- a free-standing (001) film of 4 cation layers cut from brookite (Pbca) TiO2, indexed on a 9.2 × 5.4 × 5.1 Å cell, bare: one-shot HSE06 on r²SCAN+rVV10 orbitals and geometries (remark: not checked against measurements; the k-mesh can miss a band edge) ionization energy averaged over both surfaces 7.95 eV
- a free-standing (010) film of 6 cation layers cut from monoclinic (P21/c) ZrO2, with 1 HCl taken up on each face per 27 Å² cell: HSE06 on r²SCAN+rVV10 geometries (remark: this method missed its lab check; sensitive to the arrangement of H; the k-mesh can miss a band edge) mean bulk-based ionization potential (IP) of the top and bottom surfaces 9.09 eV
- vacuum-separated Hf0.5Zr0.5O2 (100) slab containing 6 cation layers and constructed from the monoclinic structure (space group P21/c), Hf and Zr in alternate planes, at -3% biaxial strain, bare: HSE06 on r²SCAN+rVV10 geometries (remark: this method missed its lab check; the k-mesh can miss a band edge) mean bulk-based ionization potential (IP) of the top and bottom surfaces 8.48 eV
- substrate-free HfO2 film with a thickness of 5 cation layers, cut parallel to the (111) plane of the polar Pca21 crystal, polar axis c, at +3% biaxial strain, bare: one-shot HSE06 on r²SCAN+rVV10 orbitals and geometries (remark: this method missed its lab check; the k-mesh can miss a band edge) bulk-based ionization potential (IP) of the positive polar face 7.48 eV, E_vac − E_VBM(bulk) at the negative polar surface 8.29 eV
- free-standing (0001) film of 9 cation layers cut from layered hexagonal (P63/mmc) AlN, indexed on a 3.3 × 3.3 × 4.1 Å cell, bare: r²SCAN+rVV10 (remark: the same calculation in HSE06 missed its lab check; the k-mesh can miss a band edge) mean bulk-based ionization potential (IP) of the top and bottom surfaces 5.04 eV
- substrate-free film of 10 cation layers cut parallel to (11-20) from a wurtzite-type GaN crystal (P63mc), bare: r²SCAN+rVV10 (remark: not checked against measurements; the k-mesh can miss a band edge) ionization energy averaged over both surfaces 6.10 eV, E_vac − E_CBM averaged over both faces 3.92 eV, computed E_gap (counting any surface states) 2.17 eV
- substrate-free film of 3 cation layers cut parallel to (0001) from a wurtzite-type ZnO crystal (P63mc), bare, faces named by its polarization as cut: HSE06 on r²SCAN+rVV10 geometries (remark: not checked against measurements; the film left that phase as it relaxed, and what it became depends on the search; the k-mesh can miss a band edge) ionization energy (IE) of the surface toward which the polarization points 6.07 eV, ionisation potential at the negatively polarised face 6.08 eV, electron affinity (positive polarization face) 3.01 eV, electron affinity E_vac − EC on the side with negative bound polarization charge 3.01 eV, computed E_gap (counting any surface states) 3.07 eV